{"compound": "In4Se3S", "space_group": "P63mc", "method": "r2SCAN", "bulk modulus [GPa]": 20}
{"compound": "NdCdSn", "space_group": "I4/mmm", "method": "r2SCAN", "bulk modulus [GPa]": 62}
{"compound": "Fe₃GaSi₂", "space_group": "P6/mmm", "method": "r2SCAN", "bulk modulus [GPa]": 150}
{"compound": "Bi", "space_group": "Im-3m", "method": "r2SCAN+rVV10", "bulk modulus [GPa]": 59, "experimental value": "Bi (R-3m): bulk modulus 32 GPa (298 K)"}
{"compound": "Sc₆Ir₂O", "space_group": "P2₁/c", "method": "r2SCAN", "bulk modulus [GPa]": 96}
{"compound": "CaGa₂I₆", "space_group": "R3", "method": "r2SCAN+rVV10", "bulk modulus [GPa]": 11}
{"compound": "SrPrCuSe₃", "space_group": "Pnma", "method": "r2SCAN+rVV10", "bulk modulus [GPa]": 51}
{"compound": "Ni₇SbAs₂", "space_group": "I4/mmm", "method": "r2SCAN", "bulk modulus [GPa]": 175}
{"compound": "Fe₃Pd₄", "space_group": "C2/m", "method": "r2SCAN", "bulk modulus [GPa]": 175}
{"compound": "La₃SnTe₂", "space_group": "C2/c", "method": "r2SCAN+rVV10", "bulk modulus [GPa]": 56}
{"compound": "PbGeS₃", "space_group": "P2₁/c", "method": "r2SCAN+rVV10", "bulk modulus [GPa]": 27}
{"compound": "Sc₃Se₃S", "space_group": "I4₁32", "method": "r2SCAN+rVV10", "bulk modulus [GPa]": 67}
{"compound": "La2ReO5", "space_group": "I4/m", "method": "r2SCAN", "bulk modulus [GPa]": 145}
{"compound": "SrRu₂O₈", "space_group": "R-3", "method": "r2SCAN", "bulk modulus [GPa]": 24}
{"compound": "DyCu₃S₃", "space_group": "R-3", "method": "r2SCAN", "bulk modulus [GPa]": 85}
{"compound": "Sr5Sn3", "space_group": "I4/mcm", "method": "r2SCAN", "bulk modulus [GPa]": 29}
{"compound": "La₄Nb₃VO₁₆", "space_group": "P-4", "method": "r2SCAN+rVV10", "bulk modulus [GPa]": 126}
{"compound": "Ba₃AlAs₃", "space_group": "Cmce", "method": "r2SCAN", "bulk modulus [GPa]": 40}
{"compound": "BaSi₂O₅", "space_group": "Cmce", "method": "r2SCAN", "bulk modulus [GPa]": 121}
{"compound": "Cs6RbAs", "space_group": "C2/c", "method": "r2SCAN", "bulk modulus [GPa]": 2}
{"compound": "AgCuZnSnTe₄", "space_group": "I-4", "method": "r2SCAN+rVV10", "bulk modulus [GPa]": 51}
{"compound": "Pd2InTe", "space_group": "P-6m2", "method": "PBEsol", "bulk modulus [GPa]": 115}
{"compound": "Sr₇Au₅", "space_group": "C2/m", "method": "r2SCAN+rVV10", "bulk modulus [GPa]": 32}
{"compound": "Lu₂CBi", "space_group": "P6₃/mmc", "method": "r2SCAN", "bulk modulus [GPa]": 92}